Simulation summary

[r²SCAN] KReO4 (I41/a): density = 4.73 g/cm³, energy above competing phases = -211 meV/atom, cohesive energy = 5.35 eV/atom [expt.: density 4.68 g/cm³ (tetragonal)]
[r²SCAN] tetragonal NbMoAl₆ (P4/mmm), (112) surface plane: surface energy = 1.51 J/m2